First-principles data

With transition-state theory on rev-vdW-DF2//r2SCAN+rVV10, we obtain for the reaction Hf(OiPr)4 → Hf(OiPr)3* + OiPr* (with further changes of bonds; Hf(OiPr)4 = tetraisopropoxohafnium) on clean TiSi2(001) with the C54 structure (1.57 nm² periodic slab, gas held at 10 Pa) (remark: this method missed its lab check on sticking probabilities; a higher saddle may lie on the way; a lower path may exist; includes a rearrangement of the surface; other bonds change too; the slab has a lower form) a log10 of the rate constant of the reaction from the adsorbed state in s⁻¹ (250 °C) of 5.8. With r2SCAN meta-GGA, we obtain for an H atom (neighbours Ga at 1.58 Å (which has 4 O), Ga at 2.15 Å (4 O), In at 2.24 Å (5 O); nearest O at 2.38 and 2.39 Å) at interstitial H (charge -1; as H on metal; nearest metals Ga at 1.6 Å, Ga at 2.2 Å, In at 2.2 Å, Ga at 2.8 Å and Zn at 3.0 Å) in a-InGaZnO4 (cooling rate 270 K/ps) (remark: such values missed their lab check, which had only other elements; a learned potential made the glass; usually not the lowest form at this charge) a quadrupole coupling C_Q of ²H of 0.069 MHz and a field-gradient asymmetry η of 0.35. Calculations on the gas-phase dissociative electron attachment e⁻ + CuCp(OH) → Cu(OH)⁻ + Cp with B2GP-PLYP-D3(BJ)//ωB97X-D3(BJ) (remark: not checked against measurements; the double hybrid and the other functionals disagree) yield a thermochemical threshold energy at 0 K of 0.47 eV. Calculations on the gas-phase dissociation TeO2F2 → TeOF2 + O with ωB97M-V//ωB97X-D3(BJ) (remark: not checked against measurements) yield a bond dissociation energy at 0 K of 1.72 eV. With r2SCAN+rVV10, we obtain for the (10-10) 180° domain wall in wurtzite Al0.574Mg0.213Zr0.213N (zigzag inversion domain wall IDB*, one random distribution of the alloying elements, 216 sites in the model) a mean bond length of Al (inside a domain) of 1.913 Å, a mean bond length of Mg (inside a domain) of 2.086 Å, a mean bond length of Zr (inside a domain) of 2.085 Å, a mean bond length of Al (at the wall) of 1.911 Å, a mean bond length of Mg (at the wall) of 2.094 Å and a mean bond length of Zr (at the wall) of 2.082 Å. Calculations on the dissociation of adsorbed CCN into adsorbed C2 and adsorbed N on the Ru/Si-terminated (110) surface of CsCl-type RuSi with harmonic transition-state theory on optB88-vdW//rev-vdW-DF2 (remark: the same calculation in rev-vdW-DF2 missed its lab check on barriers; a much lower path may exist) yield a log10 of the forward rate constant in s⁻¹ (200 °C) of -10.0, a log10 of the forward rate constant in s⁻¹ (300 °C) of -6.2, a log10 of the forward rate constant in s⁻¹ (400 °C) of -3.6 and a log10 of the backward rate constant in s⁻¹ (300 °C, per site at unit coverages) of -1.0. With HSE06 on r2SCAN geometries, we obtain for the coherent (111) twin boundary in C (space group Fd-3m) (2% biaxial compressive strain in the plane, periodic repeat of 35 Å) (remark: not checked against measurements; a shift away from the gap comes only from the repetition) a computed band gap narrowing of -0.040 eV, a valence band edge relative to the perfect crystal's of 0.019 eV and a conduction band edge relative to the perfect crystal's of 0.059 eV. Calculations on Ti3O (space group P312) (at the r2SCAN equilibrium geometry) with PBEsol + Boltzmann transport with a constant relaxation time (remark: the same calculation in r2SCAN missed its lab check on Hall coefficients for a constant mean free path; a component's sign depends on the scattering that is assumed) yield an ordinary weak-field Hall coefficient at 295 K (negative if electron-like) (field along a) of -9.39 ×10⁻¹⁰ m³/C, an ordinary weak-field Hall coefficient at 295 K (negative if electron-like) (field along c) of 1.89 ×10⁻¹⁰ m³/C and an ordinary weak-field Hall coefficient at 295 K (negative if electron-like) (averaged over directions) of -5.63 ×10⁻¹⁰ m³/C. Calculations on a Te dopant on an O site in monoclinic ZrO2 (3-coordinate O site, mean O–Zr bond length 2.09 Å, spin-only moments 1 μB (charge +1) and 0 μB (charge 0)) with r2SCAN meta-GGA (remark: it has rearranged away from the named sites; one charge is never the lowest (negative U); this method missed its lab check) yield a transition level above valence band (+1/0) of 1.98 eV and a transition level below conduction band (+1/0) of 2.18 eV. With a collision-limit estimate on PBE0-D3(BJ), we obtain for the gas-phase reaction GeF3Cl → GeF3 + Cl (remark: not checked against measurements) a log10 of an upper bound on the high-pressure rate constant in s⁻¹ (200 °C) of -25.3, a log10 of an upper bound on the high-pressure rate constant in s⁻¹ (300 °C) of -17.9 and a log10 of an upper bound on the high-pressure rate constant in s⁻¹ (400 °C) of -12.8. Calculations on H2 adsorbed on Rh(111) precovered with 2.5 acac per nm² (1.57 nm² cell, acac: acetylacetonate) with rev-vdW-DF2 yield a shortest bond from adsorbate H to surface Rh of 1.70 Å and a H-H bond length within the adsorbate of 0.90 Å. With PBEsol + Landauer transport, we obtain for the Σ49 (9-14)[11-2] symmetric tilt grain boundary in fcc Cu (remark: the same calculation in r2SCAN missed its lab check) a specific resistance of 0.151 fΩ m², a mean electron reflection probability of 14.8 % and a Landauer conductance per area of 0.9822 ×10¹⁵ S/m². With optB88-vdW//r2SCAN+rVV10, we obtain for (diisopropylamino)silane adsorbed on a full inhibitor layer of (dimethylamino)trimethylsilane (bound by SiMe3(NMe2) → SiC5H14N* + ½ H2; 2.0 per nm²), less one molecule per cell, on clean Mo(110) (simulation cell cross-section 1.54 nm²) (remark: not checked against measurements) a molecular adsorption energy (negative if bound) of -3.09 eV. Calculations on Sr(H2O)9²⁺ (aq) (tricapped trigonal prismatic, singlet) with ωB97M-V/SMD//B3LYP-D4 with no outer waters yield a HOMO energy of -11.911 eV, a LUMO energy (may be a diffuse state) of 0.243 eV, a continuum solvation energy of -810.6 kJ/mol and a dipole moment (about the center of mass) of 2.16 D. Calculations on Ir(111) with adsorbed Ir(CH2CHCH) with rev-vdW-DF2 (remark: this method missed its lab check) yield a formation energy (against Ir(s), CH4(g) and H2(g)) of 3.65 eV. With HSE06 on r2SCAN geometries, we obtain for an O atom (bonded to 1 Ga and 3 Zn; 2.99 Å from the defect) at interstitial H (charge -1; as H on metal; nearest metals Ga at 1.6 Å, Zn at 1.8 Å, Zn at 2.8 Å, Ga at 2.9 Å and Ga at 2.9 Å) in amorphous gallium zinc oxide with an atomic Ga:Zn ratio of 1:2 (remark: such values missed their lab check; a learned potential made the glass; usually not the lowest form at this charge) a quadrupole coupling C_Q of ¹⁷O of -2.57 MHz. With DFT (PBEsol), we obtain for interstitial B at the 1/2⟨111⟩ 71° mixed dislocation in W (space group Im-3m) (Burgers vector 1/2⟨111⟩, line along ⟨111⟩, glide plane (110), one defect per 8.2 Å of line) a distance from B to its nearest atom (in the bulk) of 1.97 Å and a Löwdin charge of B (in the bulk) of -0.84 e. With scalar-relativistic MP2, we obtain for a single gas-phase pair of neutral Be and Si atoms (lowest state found, E(AB) − E(A) − E(B)) (remark: not checked against measurements; less sure, as one determinant describes the pair poorly) an interaction energy (2 Å apart) of -0.809 eV. With HSE06 on r2SCAN geometries, we obtain for an O atom (bonded to 2 Ga and 1 Zn; 3.43 Å from the defect) at interstitial H (charge -1; as a hydroxyl; nearest metals Ga at 2.2 Å, Ga at 2.4 Å, Zn at 2.4 Å, Zn at 2.6 Å and Zn at 2.7 Å) in amorphous Ga-Zn oxide (Ga:Zn = 1:1) (remark: such values missed their lab check; a learned potential made the glass; metals trap two of the electrons, and in HSE06 such forms are almost never as stable as charge +1; includes a lasting rearrangement of the glass) a quadrupole coupling C_Q of ¹⁷O of 5.67 MHz. With harmonic transition-state theory on RPBE//rev-vdW-DF2, we obtain for the reaction cyclo[C(CH2CH3)CH2CH2CHCH]* → EtCpH* + H* on Ru(10-15) (EtCpH: 1-ethylcyclopentadiene) a log10 of the forward rate constant in s⁻¹ (200 °C) of 12.2, a log10 of the forward rate constant in s⁻¹ (300 °C) of 12.3, a log10 of the forward rate constant in s⁻¹ (400 °C) of 12.5 and a log10 of the backward rate constant in s⁻¹ (300 °C, per site at unit coverages) of 8.3. Calculations on interstitial C in beta-Ga2O3 (space group C2/m) (in the lowest form on its migration path) with DFT (PBEsol) (remark: a rival form or path lies close; not checked against measurements) yield a relaxation volume (charge +4, Fermi level at the valence band top) of 13.8 Å³ and a relaxation volume (charge +4, Fermi level at the conduction band bottom) of 43.0 Å³. Calculations on gaseous BMe2(StBu) (name: (tert-butanethiolato)dimethylborane) with ωB97M-V//ωB97X-D3(BJ) (remark: not checked against measurements) yield a vertical ionization energy of 9.15 eV and an adiabatic ionization energy of 8.56 eV. Calculations on initially bare Ag(111), after adsorbing 10.4 Cl per nm² (0.86 nm² cell) with r2SCAN+rVV10 (remark: a rebuilt layer, which a real surface needn't reach; from a provisional projection) yield a mean Cl-Ag ICOHP (added Cl bonded to 4 Ag, with at least one of those over 0.6 Å above it) of -0.76 eV and a mean Cl-Ag bond order ICOBI (added Cl bonded to 4 Ag, with at least one of those over 0.6 Å above it) of 0.12. Calculations on pseudomorphic Al0.5Ga0.5N/GaN(0001) heterostructure (interface 1, GaN with Ga polarity, (0001) plane, adjoining Al0.5Ga0.5N) with TASK (remark: the alloy is an ordered stand-in; not checked against measurements) yield a conduction band offset (CBM of Al0.5Ga0.5N less that of GaN) of 0.69 eV.